Calculated properties

Crystal & Space group & Method & Result \\
\hline
Zn$_3$ScInSe$_6$ & R3 & vdW-DF2 & theoretical smallest direct gap 1.459 eV \\
MoRu$_8$ & I4/mmm & HISS & density of states within about 0.2 eV of the Fermi level 0.803 states/eV per atom \\